Simulation summary

HSE06 on r2SCAN geometries predicts that an O atom (bonded to 2 In and 2 Zn at 1.98 to 2.22 Å) in amorphous oxide of In and Zn in the atomic ratio 1:2 (melt-quench model no. 6, without defects) (remark: such values missed their lab check; a learned potential made the glass; the sign means little, as η is near 1) has a C_Q(¹⁷O) of -2.89 MHz.
DFT-r2SCAN predicts that an O vacancy in amorphous In-W oxide (In:W = 14:1) (mean over sites) (remark: a learned potential made the glass; not checked against measurements; the RPA puts such levels lower in energy; single trapped electrons weren't searched, and may be lower in hybrids; some of its traps are shallow in r2SCAN, and may ionise in a larger cell; leaves out sites that trap nothing; at some sites another trap is over 1 eV lower) has a (2+/0) charge transition level below the CBM of -0.79 eV, a (+2/0) charge transition level below the conduction band minimum, after any downhill hop in each charge state of -0.90 eV and an ε(+2/0) below the CBM, with both charge states at the same site of -0.39 eV.
DFT-HSE06 gives a Hf–Hf defect pair (Hf_Al–Hf_Al) in theta-aluminum oxide (ground-state configuration in each charge state) (remark: not checked against measurements) an Ω_rel at q = 0 of 21.1 Å³, a formation energy sensitivity to equibiaxial tensile strain in the (001) plane for the defect with charge 0, ∂E_form/∂ε of -437 meV/% and a ∂E_form/∂ε for [100] uniaxial loading with free lateral relaxation, tensile strain positive, charge 0 of -51 meV/%.
collision-limit rate theory on ωB97M-V//ωB97X-D3(BJ) gives the gas-phase ligand exchange Rh(hfac)(CO)2 + SiH3N(CH3)2 → Rh(N(CH3)2)(CO)2 + SiH3OC(CF3)(CHC(CF3)(O)) (hfac: hexafluoroacetylacetonate) (remark: not checked against measurements; no saddle was found, and the real rate may be far lower) an upper bound on log10(k_∞/cm³ molecule⁻¹ s⁻¹) at 100 °C of -29.9, an upper bound on log10(k_∞/cm³ molecule⁻¹ s⁻¹) at 200 °C of -25.3, an upper bound on log10(k_∞/cm³ molecule⁻¹ s⁻¹) at 300 °C of -22.3 and an upper bound on log10(k_∞/cm³ molecule⁻¹ s⁻¹) at 400 °C of -20.2.
DFT-r2SCAN gives an O atom (bonded to 1 In, 1 Ga and 2 Zn; 3.41 Å from the defect) at an O vacancy (charge +2; the missing O was bonded to 2 In and 2 Zn; nearest metals Zn at 1.8 Å, Zn at 2.0 Å, In at 2.4 Å, In at 2.4 Å and Ga at 3.1 Å) in amorphous oxide with a metal composition of In:Ga:Zn = 5:1:3 (remark: such values missed their lab check; a learned potential made the glass; includes a lasting rearrangement of the glass) a C_Q(¹⁷O) of 1.66 MHz and an EFG tensor asymmetry of 0.65.
PBE0-D3(BJ)/SMD//B3LYP-D4 gives the aqueous cleavage of the Si-O bond of Si(CH3)(OH)2-OSiH3 (a cluster model of a low-k organosilicate) by H3PO4 (4 further explicit waters, etchant at 1 mol/L, associative path) (remark: this method missed its lab check; the change with temperature is unreliable) a log10 of the Eyring rate constant per bond (s⁻¹) at 80 °C and 1 M etchant of 0.4 and a log10 of the Eyring rate constant per bond (s⁻¹) at 160 °C and 1 M etchant of 0.7.
DFT-r2SCAN predicts that an Al–vacancy defect pair (Al_Ga–V_Ga) in GaN (gallium nitride) (charge -2, C1 symmetry, further mode above the host's phonon bands: the 4th highest of 4, largest on an N with 3 Ga as neighbours) has a harmonic frequency ω of 763 cm⁻¹.
r2SCAN molecular dynamics predicts that the recoil ejection of AlBr from the surface of clean Al(110) + 4.4 Br/nm² (3.15 eV center-of-mass recoil of AlBr along the outward normal, with its Al atom 2.31 Å below the highest atom and 7 Al-Al bonds to the substrate, cell area 0.90 nm², T = 0 K, one trajectory) has a displacement of the most displaced slab atom as the departing AlBr clears the surface of 0.50 Å.
HSE06 ΔSCF on r2SCAN geometries predicts that an O atom (of a hydroxyl; neighbours Zn at 1.93 Å (which has 4 O), Zn at 1.94 Å (4 O); H at 0.980 Å; 0.98 Å from the defect) at interstitial H (charge -1; as a hydroxyl; nearest metals Zn at 2.5 Å, Zn at 2.6 Å, Zn at 2.7 Å, In at 2.9 Å and Zn at 3.2 Å) in amorphous oxide of In and Zn in the atomic ratio 1:1 (remark: a learned potential made the glass; it may ionize in a larger cell; metals trap two of the electrons, and in HSE06 such forms are almost never as stable as charge +1; without the cell's charged background, about 0.2 eV higher per unit of positive charge) has a ΔBE(O 1s) relative to the O mean in the defect-free film of 0.85 eV.
r2SCAN ΔSCF on r2SCAN+rVV10 geometries gives a C atom (bonded to 3 H and Si; one of 3 alike) of intact adsorbed SiMe3(OMe) on bare monoclinic ZrO2(-111) (coverage 0.75 per nm²) (remark: not checked against measurements; at best metastable, as a reacted form is lower) a C 1s core-level shift referenced to C with 3 H neighbours and one Si neighbour in SiMe3(OMe) vapour of 0.26 eV, an initial-state part of the C 1s shift (relative to C bonded to 3 H and Si in gaseous SiMe3(OMe)) of 1.11 eV and a final-state (screening) part of the C 1s shift (relative to C bonded to 3 H and Si in gaseous SiMe3(OMe)) of -0.85 eV.
DFT-HSE06 gives a Ba–W defect pair (Ba_Hf–W_Hf) in monoclinic hafnia (P21/c) (charge -1, spin 1/2, about C1 symmetry, nucleus: O with 1 W at 2.11 Å and 3 Hf at 2.20 to 2.30 Å, 2.11 Å from the atom with the most spin) an isotropic ¹⁷O hyperfine constant A_iso of -3.75 MHz, a ¹⁷O anisotropic HFCC A_aniso (A∥ = A_iso + 2A_aniso) of -5.89 MHz, an integrated spin magnetization in the atom's Voronoi volume of 0.046 electrons and a site-projected net spin of p character (PAW sphere) of 0.016 electrons.
r2SCAN on HSE06 geometries predicts that a F–Ga defect pair (F_O–Ga_Hf) in HfZrO4 (HZO) (Pc) (polar orthorhombic phase, Hf and Zr in alternate (001) planes, charge +1, spin 1/2, on the O site with 2 Hf and 1 Zr at a mean 2.11 Å, about C1 symmetry, nucleus: O with 1 Hf at 2.05 Å and 2 Zr at 2.05 to 2.17 Å, 2.76 Å from the atom with the most spin) (remark: a lower, rearranged state exists) has an electric quadrupole interaction constant eQV_zz/h of O-17 of -1.60 MHz and an integrated spin magnetization in the atom's Voronoi volume of 0.040 electrons.
DFT-HSE06 predicts that a Sn–H defect pair (Sn_Ge–H_i) in Ge (germanium) (at the measured lattice, charge -1, C3v symmetry, local vibrational mode: the highest of 2, mainly a stretch of Ge-H) (remark: the cell may be too small) has a harmonic frequency calculated in the 64-atom host supercell with one k-point of 1452 cm⁻¹.
r2SCAN ΔSCF on r2SCAN+rVV10 geometries predicts that a surface N atom (bonded to 2 H and Al, and to Si of the adsorbate; 0.1 Å above the adsorbate-free surface's top heavy atom) beside the adsorbed product of the step N-H* + SiCl4 → N-SiCl3* + HCl on AlN(10-10), with one NH2 on each top Al and one H on each top N (coverage 1.08 per nm²) (remark: its lab check passed, but had no case like this; the product may have lower forms) has a N 1s binding energy (referenced to the vacuum level of the adsorbate-free surface, calibrated to one measured line) of 402.97 eV, a XPS chemical shift of N 1s from the substrate component of 2.10 eV, an initial-state N 1s chemical shift referenced to the substrate signal of 1.17 eV and a relaxation contribution to the N 1s chemical shift with respect to the substrate peak of 0.93 eV.
HSE06-D3(BJ)//r2SCAN+rVV10 gives the etch step (*N)SiF3 + HF(g) → *NH + SiF4(g) (HF breaking the last Si-N back bond, with a neighbouring group of the surface as the proton's relay; once the site has reacted with 2 HF) on (0001) surface of β-Si3N4 terminated by OH (6.0 nm⁻²) and NH (6.0 nm⁻²) (cell area 1.50 nm²) (remark: one edge is a state of the slab's back; the surface is metastable, as it has a lower form) a theoretical energy gap E_g of the thin slab with its surface states prior to the reaction of 5.02 eV, a HOMO level of the slab before the etch step (E_vac = 0) of -7.11 eV, a slab conduction band minimum (CBM) including surface states, relative to vacuum, before reaction of -2.10 eV, a theoretical electronic gap of the thin product slab (surface states included, no gas-phase products present) of 5.05 eV, a position of the slab's highest occupied electronic level after the step and loss of any gaseous product (vacuum level set to zero) of -6.52 eV and a vacuum-aligned lowest unoccupied level of the product slab, free of gaseous products of -1.47 eV.
TASK predicts that N-vacancy defect near the interface between Si3N4 and GaN(1-100) (d = 5.2 Å from interface 2 into a-Si3N4, local coordination 3 × Si) (remark: one site in one model; one charge is only metastable; the same calculation in HSE06 missed its lab check) has an E(+1/0) − E_V, with E_V of GaN of 3.79 eV, an E(+1/-1) − E_V, with E_V of GaN of 3.95 eV and an E(0/-1) − E_V, with E_V of GaN of 4.11 eV.
r2SCAN on HSE06 geometries predicts that a Ga–H defect pair (Ga_Ti–H_i) in rutile (titanium dioxide) (charge -1, spin 1/2, about C1 symmetry, nucleus: Ti with 6 O at 1.86 to 2.05 Å, 2.88 Å from the atom with the most spin) (remark: hardly checked against measurements for such a metal; much of the isotropic part may be the PAW potential's error; the orbital term is left out, and may be large; in a test radical the isotropic part was over 25% off the all-electron value) has an isotropic hyperfine parameter a for ⁴⁷Ti of 1.05 MHz.
DFT-r2SCAN gives HfO2 (polar orthorhombic Pca2₁) doped with Gd on 6.25% of the cation sublattice and charge-balanced by vacancies on 1.56% of O sites (0% biaxially strained (111) film, disorder represented by a single Hf30Gd2O63 SQS, concerted polarization flip via Pbcm as the oxygens pass between cations from one side of their plane to the other) (remark: the same calculation in r2SCAN+rVV10 missed its lab check; real films switch at far lower fields) an intrinsic coercive field from max. dE/dP along the path, forward switching of 19.2 MV/cm and an intrinsic coercive field from the maximum slope of the switching path, backward of 18.9 MV/cm.
RPBE gives a single Hf adatom at a close-packed step of Ni(100) (remark: the adatom is metastable, as it's lower once it enters or rearranges the surface) a closest Ni contact distance at the base of the step of 2.46 Å, a Bader atomic charge at the step foot of 1.23 e and an absolute Hirshfeld spin moment at the foot of the step of 0.24 Bohr magnetons.
DFT-r2SCAN predicts that a Zr–F defect pair (Zr_In–F_i) in bixbyite indium(III) oxide (charge 0, on the In site with 6 O at 2.13 to 2.23 Å, atom: F with 1 Zr at 2.12 Å, 3 In at 2.21 to 2.73 Å and 6 O at 2.36 to 2.68 Å, part of the defect) has a QTAIM atomic charge of F in the ground state of -0.79 e.
r2SCAN+rVV10 gives polar orthorhombic (Pca21) Hf0.5Zr0.5O2 with Lu on 6.25% of the cation sites and compensating vacancies on 1.56% of the O sites ((111) film at -2% biaxial strain, one quasi-random Hf15Zr15Lu2O63 cell, uniform polarization reversal through the tetragonal structure) (remark: this method missed its lab check; real films switch at far lower fields) an intrinsic coercive field from max. dE/dP along the path, forward switching of 9.0 MV/cm and an intrinsic coercive field from the maximum slope of the switching path, backward of 8.7 MV/cm.
RPBE on r2SCAN geometries predicts that vacancy-assisted Pd migration in orthorhombic Ni2Si (dinickel silicide) (Pnma) (Ni sublattice, paired with V_Ni, lattice parameters b < a < c) (remark: not checked against measurements) has an E_b(solute–vacancy), with E_b > 0 for attraction of 0.13 eV.
G₀W₀@r2SCAN + r2SCAN relaxation energies gives a P-for-O substitution (P_O) in orthorhombic ZnMgO2 (Pmc21) (ordered alloy, lattice site 2a, coordination shell Mg ×2, Zn ×2 at avg. 1.98 Å) (remark: an unsure finite-size correction; the host's gap may be too narrow; not converged with the cell's size; not checked against measurements) a (3+/+) charge transition level above the VBM of 2.17 eV.
DFT-HSE06 gives Zn on Ga's site next to Zn on Ga's site in beta-Ga2O3 (C2/m) (charge -1, spin 1/2, on the Ga site with 4 O at a mean 1.84 Å and the Ga site with 4 O at a mean 1.84 Å, about Cs symmetry, nucleus: O with 1 Ga at 1.97 Å and 2 Zn at 1.99 Å, with the most spin) a principal component of A(¹⁷O) with the smallest absolute value of 63.5 MHz, a ¹⁷O HFC principal value A_ii (second largest in magnitude) of 64.8 MHz, a ¹⁷O HFC principal value A_ii (greatest in magnitude) of -316 MHz and a core-polarization contribution to the ¹⁷O isotropic hyperfine coupling constant of 109 MHz.